Simulation summary

| Formula | System | Theory | Remark | ΔE_r for forming the adsorbed products from the non-interacting reactants [eV] |
|---|---|---|---|---|
| amorphous InGaZnO4 surface bearing 6.9 OH groups per nm² | reaction HfCl4 → HfCl3* + Cl* at a full inhibitor layer of (dimethylamino)trimethylsilane (bound by SiMe3(NMe2) + H* → SiC3H9* + C2H7N; 3.4 per nm²), less one molecule per cell,, 1.16 nm² cell | rev-vdW-DF2//r2SCAN+rVV10 | not checked against measurements; one patch of a glass that a learned potential made; the slab has a lower form | -1.53 |